First-principles data

- KNi(SO4)F (space group Pna21): r²SCAN+U nearest neighbours (S–O) 1.47 Å, nearest neighbours (Ni–F) 1.98 Å, nearest neighbours (K–F) 2.55 Å
- LaNpO4(OH)2 (space group P-1): r2SCAN meta-GGA nearest neighbours (O–H) 0.97 Å, nearest neighbours (Np–O) 1.90 Å, nearest neighbours (La–O) 2.40 Å
- Sn₂TaS₂ (space group P6₃/mmc, #194): r²SCAN+rVV10 nearest neighbours (Ta–S) 2.46 Å, nearest neighbours (Sn–Sn) 3.30 Å
- Ti2Nb8Rh (space group C2/m): r2SCAN meta-GGA nearest neighbours (Nb–Nb) 2.77 Å, nearest neighbours (Nb–Rh) 2.78 Å, nearest neighbours (Ti–Nb) 2.81 Å
- MnRhIr₃ (space group Cm, #8): r2SCAN meta-GGA nearest neighbours (Ir–Ir) 2.67 Å, nearest neighbours (Mn–Ir) 2.67 Å, nearest neighbours (Mn–Rh) 2.69 Å, nearest neighbours (Rh–Ir) 2.70 Å
- Y4SnBiN (space group Cmcm): r²SCAN+rVV10 nearest neighbours (Y–N) 2.33 Å, nearest neighbours (Y–Sn) 3.13 Å, nearest neighbours (Y–Bi) 3.16 Å
- Cs2BaNpF8 (space group I-4m2): r2SCAN meta-GGA nearest neighbours (Np–F) 2.29 Å, nearest neighbours (Ba–F) 2.73 Å, nearest neighbours (Cs–F) 2.90 Å
- NaBa2O (space group Cmme): r²SCAN+rVV10 nearest neighbours (Ba–O) 2.49 Å, nearest neighbours (Na–Na) 4.13 Å
- Y₂V₂O₇ (space group P1̄, #2): r²SCAN+U nearest neighbours (V–O) 1.67 Å, nearest neighbours (Y–O) 2.17 Å
- Sm₃Au₃Bi₄ (space group I4̄3d, #220): r²SCAN+rVV10 nearest neighbours (Au–Bi) 2.86 Å, nearest neighbours (Sm–Au) 3.10 Å
- CaRhPdIn (space group F4̄3m, #216): r2SCAN meta-GGA nearest neighbours (Ca–Pd) 2.87 Å, nearest neighbours (Ca–Rh) 2.87 Å, nearest neighbours (Rh–In) 2.87 Å
- Ru₂FeGa (space group P4/mmm, #123): r2SCAN meta-GGA nearest neighbours (Ru–Fe) 2.58 Å, nearest neighbours (Ru–Ga) 2.58 Å
- Fe8Si2B3 (space group Pmmn): r2SCAN meta-GGA nearest neighbours (B–B) 1.77 Å, nearest neighbours (Fe–B) 2.08 Å, nearest neighbours (Fe–Si) 2.34 Å
- YZn₂Sn₂ (space group Cmcm, #63): r2SCAN meta-GGA nearest neighbours (Zn–Zn) 2.58 Å, nearest neighbours (Zn–Sn) 2.81 Å, nearest neighbours (Sn–Sn) 3.07 Å, nearest neighbours (Y–Sn) 3.12 Å
- GdCo₂CmO₆ (space group Pmc2₁, #26): r²SCAN+U nearest neighbours (Co–O) 1.92 Å, nearest neighbours (Gd–O) 2.29 Å, nearest neighbours (Cm–O) 2.31 Å
- CsIn(HPO₄)₂ (space group P2₁/c, #14): r2SCAN meta-GGA nearest neighbours (H–O) 0.98 Å, nearest neighbours (P–O) 1.51 Å, nearest neighbours (In–O) 2.13 Å, nearest neighbours (Cs–O) 3.07 Å
- SrWO₄ (space group P2₁/c, #14): r2SCAN meta-GGA nearest neighbours (W–O) 1.77 Å, nearest neighbours (Sr–O) 2.55 Å
- Y₂Br₂F (space group C2/m, #12): r²SCAN+rVV10 nearest neighbours (Y–F) 2.25 Å, nearest neighbours (Y–Br) 2.91 Å
- Rb₂U₂TiSe₆ (space group C2/m, #12): r²SCAN+rVV10 nearest neighbours (Ti–Se) 2.70 Å, nearest neighbours (U–Se) 2.86 Å, nearest neighbours (Rb–Se) 3.40 Å
- Sc₄CoAu (space group C2/c, #15): r2SCAN meta-GGA nearest neighbours (Sc–Co) 2.47 Å, nearest neighbours (Sc–Au) 2.79 Å
- RhTi₃Se₆ (space group R3̄, #148): r2SCAN meta-GGA nearest neighbours (Rh–Se) 2.54 Å, nearest neighbours (Ti–Se) 2.56 Å
- KY₂AuTe₄ (space group Cmcm, #63): r²SCAN+rVV10 nearest neighbours (Au–Te) 2.73 Å, nearest neighbours (Y–Te) 3.06 Å, nearest neighbours (K–Te) 3.37 Å
- Y₂Ni₄CuAs₃ (space group P4̄m2, #115): r2SCAN meta-GGA nearest neighbours (Ni–As) 2.29 Å, nearest neighbours (Ni–Cu) 2.34 Å, nearest neighbours (Y–As) 3.04 Å
- ZrBe₁₃ (space group Fm3̄c, #226): r2SCAN meta-GGA nearest neighbours (Be–Be) 2.12 Å, nearest neighbours (Zr–Be) 2.93 Å
- DyAl (space group Pbcm, #57): r2SCAN meta-GGA nearest neighbours (Al–Al) 2.71 Å, nearest neighbours (Dy–Al) 3.05 Å
- Ce₂O₂IBr (space group P4mm, #99): r²SCAN+U nearest neighbours (Ce–O) 2.36 Å, nearest neighbours (Ce–Br) 3.29 Å, nearest neighbours (Ce–I) 3.46 Å
- BaPa₂F₁₁ (space group Ibam, #72): r2SCAN meta-GGA nearest neighbours (Pa–F) 2.14 Å, nearest neighbours (Ba–F) 2.67 Å
- C₁₂H₁₂O₃S (space group P1̄, #2): r²SCAN+rVV10 nearest neighbours (H–O) 1.01 Å, nearest neighbours (C–H) 1.08 Å, nearest neighbours (C–O) 1.23 Å, nearest neighbours (C–C) 1.37 Å, nearest neighbours (C–S) 1.74 Å
- V(SO₄)F₃ (space group Pbcn, #60): r²SCAN+rVV10 nearest neighbours (S–O) 1.42 Å, nearest neighbours (V–F) 1.73 Å
- Ti₆Pd₅Sn (space group Immm, #71): r2SCAN meta-GGA nearest neighbours (Ti–Pd) 2.73 Å, nearest neighbours (Pd–Sn) 2.83 Å
- YSe₂ (space group P2₁/c, #14): r2SCAN meta-GGA nearest neighbours (Se–Se) 2.49 Å, nearest neighbours (Y–Se) 2.92 Å
- Ni₇As₂Te (space group I4/mmm, #139): r2SCAN meta-GGA nearest neighbours (Ni–As) 2.32 Å, nearest neighbours (Ni–Ni) 2.61 Å, nearest neighbours (Ni–Te) 2.61 Å